Computed values

| crystal | space group | case | theory | result |
|---|---|---|---|---|
| Nb2Cr3Mo | R-3m | +0.5% biaxial strain in the (0001) plane | DFT-r2SCAN | mean density of states in a window of roughly ±0.2 eV centred on EF 1.078 states/eV per atom; strain energy 0.778 meV atom⁻¹; average in-plane stress (σxx + σyy)/2 (tensile > 0) 1.403 GPa |
| tetragonal BaInSiF | P4/nmm | - | v2-sregTM | mean density of states in a window of roughly ±0.2 eV centred on EF 0.122 states/eV per atom |
| tetragonal PtAu2Zn3 | P4/mmm | - | WC | mean density of states in a window of roughly ±0.2 eV centred on EF 0.297 states/eV per atom |
| HfGe2 | Fddd | - | r2SCAN+SOC | mean density of states in a window of roughly ±0.2 eV centred on EF 0.323 states/eV per atom |
| tetragonal CaZn2GaSi | I4mm | lattice fixed to that of SrZn2GaSi | LDA (VWN) | mean density of states in a window of roughly ±0.2 eV centred on EF 0.234 states/eV per atom |
| cubic ZrAuPdAl | F-43m | - | MS1 | mean density of states in a window of roughly ±0.2 eV centred on EF 0.438 states/eV per atom; Fermi velocity averaged over the Fermi surface 6.044 10⁵ m/s |
| cubic MgScPdSn | F-43m | - | DFT-r2SCAN | mean density of states in a window of roughly ±0.2 eV centred on EF 0.379 states/eV per atom; intraband plasma frequency ωp (isotropic average) 4.986 eV; direction-averaged ρλ 14.82 10⁻¹⁶ Ω m² |
| hexagonal Ca2AgCuAs2 | P-6m2 | lattice fixed to that of Sr2AgCuAs2 | rSCAN | mean density of states in a window of roughly ±0.2 eV centred on EF 0.027 states/eV per atom |
| rhombohedral TiNb2TaC3 | R3m | - | optB86b-vdW | mean density of states in a window of roughly ±0.2 eV centred on EF 0.518 states/eV per atom |
| rhombohedral SrGa3 | R-3m | - | BEEF-vdW | mean density of states in a window of roughly ±0.2 eV centred on EF 0.362 states/eV per atom; Fermi velocity averaged over the Fermi surface 7.475 10⁵ m/s |
| trigonal NbMoSi2C4 | P3m1 | under an applied pressure of 4 GPa | DFT-r2SCAN | mean density of states in a window of roughly ±0.2 eV centred on EF 0.436 states/eV per atom |
| tetragonal LaNiAl | P4/nmm | - | WC | mean density of states in a window of roughly ±0.2 eV centred on EF 0.671 states/eV per atom |
| hexagonal HfVSe2Te2 | P-6m2 | - | BEEF-vdW | mean density of states in a window of roughly ±0.2 eV centred on EF 0.480 states/eV per atom; spin polarization near the Fermi level 30.45 %; elastic tensor component C11 1.51 GPa; elastic tensor component C12 86.57 GPa; elastic tensor component C13 7.09 GPa; elastic tensor component C33 20.71 GPa |
| WReS3Te | P3m1 | - | rVV10 | mean density of states in a window of roughly ±0.2 eV centred on EF 0.395 states/eV per atom; GH 30.81 GPa; modulus of elasticity (Hill average) 77.47 GPa; elastic tensor component C11 175.8 GPa; elastic tensor component C12 34.35 GPa; elastic tensor component C13 18.90 GPa |
| L21 MnRh2Ge | - | - | DFT-r2SCAN | mean density of states in a window of roughly ±0.2 eV centred on EF 0.293 states/eV per atom; Fermi velocity averaged over the Fermi surface 5.766 10⁵ m/s; spin polarization near the Fermi level 71.45 %; maximum local spin moment 3.955 μB |
| trigonal Ta2WNb2C5 | P3m1 | - | DFT-HSE06 | mean density of states in a window of roughly ±0.2 eV centred on EF 0.527 states/eV per atom |
| hexagonal TaNiAs | P6_3/mmc | - | DFT-HSE06 | mean density of states in a window of roughly ±0.2 eV centred on EF 0.250 states/eV per atom; GH 81.65 GPa; modulus of elasticity (Hill average) 217.5 GPa; elastic tensor component C11 350.5 GPa; elastic tensor component C12 217.5 GPa; elastic tensor component C13 148.1 GPa |
| trigonal TlIrTe2 | P-3m1 | - | DFT-PBEsol | mean density of states in a window of roughly ±0.2 eV centred on EF 0.279 states/eV per atom; Fermi velocity averaged over the Fermi surface 4.771 10⁵ m/s; GH 23.61 GPa; modulus of elasticity (Hill average) 62.18 GPa; elastic tensor component C11 102.8 GPa; elastic tensor component C12 49.46 GPa |
| tetragonal Ta3Tl | P4/mmm | - | DFT (LDA) | mean density of states in a window of roughly ±0.2 eV centred on EF 0.516 states/eV per atom; Fermi velocity averaged over the Fermi surface 3.678 10⁵ m/s |
| tetragonal MoFe3Si2 | P4/mmm | +1.6% [001] uniaxial strain, lateral dimensions fixed | SCAN | mean density of states in a window of roughly ±0.2 eV centred on EF 0.428 states/eV per atom |
| tetragonal ZrNiGe2 | P4/nmm | - | DFT-HSE06 | mean density of states in a window of roughly ±0.2 eV centred on EF 0.418 states/eV per atom; GH 70.87 GPa; modulus of elasticity (Hill average) 179.3 GPa; elastic tensor component C11 205.9 GPa; elastic tensor component C12 58.76 GPa; elastic tensor component C13 107.8 GPa |
| trigonal MoVS2Se2 | P3m1 | under an applied pressure of 3 GPa | rVV10 | mean density of states in a window of roughly ±0.2 eV centred on EF 0.298 states/eV per atom; spin polarization near the Fermi level -53.17 %; maximum local spin moment 0.728 μB |
| tetragonal Ta3Al2 | P4/mbm | - | DFT-r2SCAN | mean density of states in a window of roughly ±0.2 eV centred on EF 0.281 states/eV per atom |
| tetragonal Ta2Cu | I4/mmm | - | DFT-PBEsol | mean density of states in a window of roughly ±0.2 eV centred on EF 0.716 states/eV per atom; Fermi velocity averaged over the Fermi surface 4.944 10⁵ m/s |